Simulation summary

Calculations on an O atom (neighbours Ga at 1.78 Å (which has 4 O), Ga at 1.97 Å (6 O), Ga at 2.00 Å (6 O)) in am-Ga2O3 (non-defective cell, melt-quench realization 8, spectrum broadened by 1 eV, photon energies calibrated using the experimental ZnO peak) with r2SCAN with a full core hole (remark: not checked against measurements; a learned potential made the glass) yield an O K-edge XAS peak cross-section (1st of 3 peaks) of 1.18 Mb, an absolute height of the 2nd of 3 peaks in the oxygen K-edge absorption spectrum of 0.82 Mb and a σ_abs at the 3rd of 3 O K-edge peaks of 0.43 Mb.

Calculations on the etch step *Ru + *F → RuF(g) (the Ru is an adatom, and takes F from the terrace) on Ru(10-10) with 1.1 F per nm² on its terrace (0.92 nm² cell) with r2SCAN+rVV10 (remark: r2SCAN+rVV10's magnetism here may be an artefact; the open-shell product is less sure) yield a ZPVE correction to the reaction energy to the isolated products of -0.04 eV.

With PBEsol, we obtain for the band of the C-H stretch of CH bonded to two C and Ru (the higher in wavenumber of 2 such; 7 modes per cell) at the reacting site after the step Ru(EtCp)2 → C14H17Ru* + H* (Ru(EtCp)2 dissociates at a C-H bond of an ethyl's CH3) on Ir(111), with a quarter layer of O in fcc hollows (2×2) (1.0 nm² cell) (remark: the product may have lower forms) a bond length averaged over the stretching bonds of 1.091 Å.

With one-shot HSE06 on r2SCAN+rVV10 orbitals and geometries, we obtain for an unsupported (001) nanosheet comprising 6 cationic layers of t-HfO2 (P42/nmc) (planes indexed using lattice constants 3.6, 3.6, 5.2 Å, after adsorption of 4 H2O on each face of the 25 Å² cell) (remark: this method missed its lab check; it may have no barrier to the lower form; some molecules are loosely bound and turn easily; sensitive to the arrangement of H; only metastable; the k-mesh can miss a band edge) an IP (bulk VBM, average of both sides) of 8.25 eV.

Calculations on Sc on Al's site next to a vacancy of Al in wurtzite AlN (P63mc) (charge -3) with r2SCAN yield a QTAIM charge of a single N atom 3.5 Å away from the defect centre of -2.31 e, a QTAIM charge of a single Al atom 3.5 Å away from the defect centre of 2.39 e, a QTAIM charge of a single Al atom 3.7 Å away from the defect centre of 2.41 e, a mean Bader charge per atom for 2 Al atoms lying 4.0 Å from the defect center of 2.40 e, a mean Bader charge per atom for 2 Al atoms lying 4.2 Å from the defect center of 2.39 e and a QTAIM charge of a single N atom 4.2 Å away from the defect centre of -2.40 e.

With r2SCAN, we obtain for an O atom (bonded to 1 Ga and 3 Zn; 3.91 Å from the defect) at interstitial H (charge -1; as a hydroxyl; nearest metals Zn at 2.4 Å, Zn at 2.5 Å, Ga at 2.6 Å, Zn at 2.7 Å and Ga at 3.2 Å) in a-Ga-Zn-O (cation ratio Ga:Zn = 1:2) (remark: such values missed their lab check; a learned potential made the glass; the structure isn't a minimum in HSE06; metals trap two of the electrons, and in HSE06 such forms are almost never as stable as charge +1; includes a lasting rearrangement of the glass) a ¹⁷O quadrupolar coupling constant C_Q of -1.89 MHz and a η_Q of 0.85.

Calculations on a C atom (in C5H16NSi, which has no bond to the surface; bonded to 3 H and N; one of 2 alike) of reacted SiMe3(NMe2) (turned into C5H16NSi (with H from the slab, with no bond to the surface)) on GaN(0001) with H2O adsorbed on a quarter of the first-layer Ga atoms and OH on all the others (coverage 0.95 × 10¹⁴ cm⁻²) with r2SCAN ΔSCF on r2SCAN+rVV10 geometries (remark: not checked against measurements; the slab has an unscreened polarization field; the surface is metastable, as it has a lower form; other products may be lower) yield a XPS chemical shift of C 1s with respect to C bonded to 3 H and one N in gaseous (dimethylamino)trimethylsilane of 0.47 eV, an initial-state contribution to the C 1s core-level shift relative to C bonded to 3 H and N in gas-phase SiMe3(NMe2) of 1.57 eV and a C 1s binding energy shift due to final-state screening (reference: carbon attached to 3 H and one N in an isolated SiMe3(NMe2) molecule) of -1.10 eV.

Calculations on the reaction CH3CH2I* → C2H5* + I* on Rh(111) precovered with 9.9 CO per nm² (1.01 nm² cell) with optB88-vdW//rev-vdW-DF2 (remark: the same calculation in rev-vdW-DF2 missed its lab check on clean surfaces' barriers) yield an activation energy from the adsorbed reactant of 0.93 eV, a reverse activation energy relative to the separately adsorbed products of 1.03 eV and a TS energy shift, covered minus clean surface, gas-referenced of 0.92 eV.

With PBEsol ΔSCF on r2SCAN+rVV10 geometries, we obtain for a C atom (bonded to H, O and 2 C) of intact adsorbed AlMe2(OiPr) on pristine MgO(100) (coverage 0.71 × 10¹⁴ cm⁻²) (remark: not checked against measurements) a C 1s CLS (zero at C attached to H, O and 2 C in gas-phase Me2AlOiPr) of -0.95 eV.

With r2SCAN+rVV10, we obtain for the reaction Si(HCOO)2* + HCOOH(g) → Si(HCOO)3* + H* (on O) at a top Si atom (originally bonded to 4 O) on amorphous SiO2 (1.4 free OH per nm²) (surface unit cell of 1.45 nm²) (remark: not checked against measurements; a state is an ion pair, not a neutral adsorbed molecule; a state may be metastable; another Si also takes a fifth neighbour, which the equation doesn't show; one patch of a glass that a learned potential made; the site is in a strained three-membered ring; the surface is metastable, as it has a lower form) a reaction energy of ligand uptake of -0.52 eV.

With HSE06, we obtain for a F interstitial defect next to an O interstitial defect in diamond-cubic Ge (at the measured lattice, charge +1, Cs symmetry, local vibrational mode: the 2nd highest of 4) a harmonic vibrational frequency (64-site supercell, single k-point) of 550 cm^-1.

With r2SCAN, we obtain for an In atom (bonded to 5 O at 2.05 to 2.36 Å) in amorphous In-Ga-Zn-O (In:Ga:Zn = 2:1:1) (non-defective cell, melt-quench realization 8) (remark: such values missed their lab check, which had only other elements; a learned potential made the glass) a quadrupole coupling constant C_Q of ¹¹⁵In of 185 MHz and a η_Q of 0.56.

Calculations on AlN (wurtzite), Mg content 25% and V content 12.5% of cation sites (no applied stress, one quasirandom Al30Mg12V6N48 supercell, single-domain homogeneous reversal by way of the h-BN-type structure) with r2SCAN+rVV10 yield an average anion displacement during polarization switching, measured against the cations of 1.157 Å and a Z* of an anion averaged over its travel of -3.03 e.

With PBEsol on HSE06 geometries, we obtain for substitutional Ca on the Y site next to substitutional N on the O site in bixbyite Y2O3 (charge -1, spin 1/2, on the Y site with 6 O at a mean 2.28 Å, about C1 symmetry, nucleus: O with 3 Y at 2.21 to 2.29 Å and 1 Ca at 2.38 Å, 3.1 Å from the atom with the most spin) a Fermi contact hyperfine coupling a_iso of ¹⁷O of -1.76 MHz, an anisotropic ¹⁷O hyperfine coupling constant b (A∥ = a + 2b) of -2.92 MHz, a ¹⁷O nuclear quadrupole coupling e²Qq/h of -0.98 MHz and a N↑ − N↓ in the atom's Voronoi cell of 0.017 electrons.

Calculations on SiH3CH3* → SiH2CH3* + H* on Si/Ti-terminated Ti5Si3(0001) with optB88-vdW//rev-vdW-DF2 (remark: the same calculation in rev-vdW-DF2 missed its lab check; the program warned about an electronic state; it probably has a faster way to split) yield an activation energy from the adsorbed reactant of 0.43 eV and an E_a,app (from the gas-phase reactant) of -1.94 eV.

Calculations on H2O2-induced Ge–Si bond oxidation with F⁻ participation in aqueous medium for a cluster mimicking SiGe (GeH2(OH)-SiH3) (3 additional explicit water molecules, 1 M preassociated etchant, stepwise oxidation) with ωB97M-V/SMD//B3LYP-D4 (remark: this method missed its lab check) yield a free energy of the pre-reaction complex with respect to the isolated reactants at 25 °C of 11.2 kJ mol⁻¹, a Gibbs energy change at 25 °C on going from the separated reactants to transition state 1 (Si-O formation accompanied by 2 H transfers) of 71.0 kJ mol⁻¹, a Gibbs free energy of the intermediate (bond intact) relative to the separated reactants at 25 °C of 58.8 kJ mol⁻¹, a Gibbs energy of the second transition state relative to the separated reactants (Ge-O forms, Ge-Si breaks and O-O breaks, 25 °C) of 81.7 kJ/mol and a Gibbs free energy change from the separated reactants to the product complex at 25 °C of -431.6 kJ mol⁻¹.

With PBEsol ΔSCF on r2SCAN+rVV10 geometries, we obtain for a C atom (in a molecule with no bond to the surface; bonded to 2 H and 2 C) of intact adsorbed Si(nPr)(OMe)3 on NH2- and NH-covered beta-phase Si3N4(0001) (6.0 and 6.0 per nm², respectively) (coverage 0.67 × 10¹⁴ cm⁻²) (remark: its lab check passed, but had no case like this) an E_B(C 1s) (adsorbate-free surface E_vac = 0, calibrated to one experimental line) of 289.79 eV.

Calculations on the decomposition of Co(CO)3(NO)* to Co(CO)3* + NO* on I-covered Co/Si-terminated CoSi(100) at 4.3 I/nm² (1.17 nm² surface supercell) with harmonic transition-state theory on r2SCAN+rVV10//rev-vdW-DF2 (remark: the same calculation in rev-vdW-DF2 missed its lab check on clean surfaces' barriers; the surface itself rearranges; an adsorbed state may be short-lived; the slab's lower magnetic state isn't used; may be too fast, as any rise to the separated fragments isn't counted) yield a log10 of the rate constant of the forward reaction in s⁻¹ at 200 °C of 5.2, a log10 of the rate constant of the forward reaction in s⁻¹ at 300 °C of 6.7 and a log10 of the rate constant of the forward reaction in s⁻¹ at 400 °C of 7.7.

Calculations on a surface Zn atom (bonded to 4 O; 1.3 Å below the adsorbate-free surface's top heavy atom; one of 2 alike) beside intact adsorbed H2O on hydroxylated wurtzite ZnO(0001), with 5.6 bridging OH per nm² (coverage 0.92 per nm²) with HSE06 ΔSCF on r2SCAN+rVV10 geometries (remark: the slab has an unscreened polarization field; the slab's own field lowers the top's lines by roughly 0.2 eV against the substrate's; its calibration, in a metal, may not carry over; a bond of the surface opens) yield an E_B(Zn 2p3/2) (adsorbate-free surface E_vac = 0, calibrated to one experimental line) of 1024.56 eV.

Calculations on a single antimony adatom at an A-type step, with its square microfacet, on Zn(0001) with transition-state theory on r2SCAN+rVV10 (remark: this method missed its lab check on barriers; only a scale, as the barrier is under 3 kT) yield a Γ_hop per path on the terrace at 250 °C of 1.1e+11 s⁻¹ and a Γ_hop per path on the terrace at 400 °C of 2.1e+11 s⁻¹.

With r2SCAN with half a core hole, we obtain for a hydroxyl's O at interstitial H (charge +1) in a-In-Ga-O (cation ratio In:Ga = 1:1) (remark: such values missed their lab check; a learned potential made the glass; some sites include a lasting rearrangement of the glass) a shift of the O K-edge absorption centroid relative to the same atom without the defect, mean over the 5 sites bonded to 3 In of 1.51 eV and a change in centroid energy of an atom's O K-edge absorption on introducing the defect, averaged over the 9 sites with a first coordination shell of 1 In and 1 Ga of 1.55 eV.

Calculations on initially bare GaAs(110), after adsorbing 17.7 F per nm² (1.35 nm² cell) with HSE06//r2SCAN+rVV10 (remark: a rebuilt layer, which a real surface needn't reach; r2SCAN+rVV10 missed its lab check on level shifts) yield a change in vacuum level on surface modification, aligned to the potential in the slab interior of 1.47 eV.

With r2SCAN, we obtain for substitutional Nb on the Al site in CuAu-ordered AlGaAs2 (atomically ordered alloy) a net atomic charge of Nb from Bader analysis, defect charge state +2 of 1.47 e, a net atomic charge of Nb from Bader analysis, defect charge state +1 of 1.37 e and a net atomic charge of Nb from Bader analysis, defect charge state 0 of 1.23 e.

With r2SCAN, we obtain for CuZn (Pm-3m) (in tension along [111], other stresses relaxed) a ΔV/V_0 at 1% tensile strain of 0.6 % and a ΔV/V_0 at 2.5% tensile strain of 1.5 %.